Computed values

When an O vacancy near the interface of a-Al2O3 on In2O3(001) in the bixbyite (Ia-3) structure (5.1 Å into the amorphous Al2O3 from interface 2, at a site bonded to 3 Al) is calculated with TASK (remark: one site in one model; one charge is only metastable; the same calculation in HSE06 missed its lab check), the (+1/0) charge-transition level measured from the valence-band top of bixbyite In2O3 is 3.16 eV. When an isolated 0.51 nm thick (100) slab of intermetallic ScAl [Pm-3m] (3 atomic layers, both faces Al-terminated, 300 K, current along [010]) is calculated with r²SCAN (remark: not checked against measurements; another spin state competes), the conductance per unit width in the ballistic limit (Fermi energy shifted by -0.2 eV) is 5.37 G₀/nm, the conductance per unit width in the ballistic limit (Fermi energy shifted by -0.1 eV) is 4.83 G₀/nm, the conductance per unit width in the ballistic limit (Fermi energy shifted by +0.1 eV) is 3.73 G₀/nm and the conductance per unit width in the ballistic limit (Fermi energy shifted by +0.2 eV) is 3.21 G₀/nm.